Computed values

| Crystal | Case | Method | Remark | Local density of states at the Fermi energy in cation plane 7 [per eV per cation] | Local density of states at the Fermi energy in cation plane 8 [per eV per cation] |
|---|---|---|---|---|---|
| polar Pca2_1 Hf0.5Zr0.5O2(001) slab between the (110) faces of two tungsten electrodes shorted together | 8 cation planes thick, ordered alloy, bcc W strained to fit the film, abrupt single-domain model, polarization counted from cubic fluorite, with 1/2 O removed for each outermost cation at its top interface, polarized toward the top interface, planes counted from the interface that the polarization points away from | r2SCAN+rVV10 | not checked against measurements | 0.029 | 0.29 |
| V(001)/w-Al0.67Sc0.33N(0001)/V(001) capacitor in short circuit | 8 cation planes thick, ordered alloy with zigzag chains of the rarer cation, bcc V strained to fit the film, single domain, planes counted from the interface that the polarization points away from | r2SCAN+rVV10 | not checked against measurements; the electrode is strained by up to 5.4%; an interface reacted | 0.033 | 0.090 |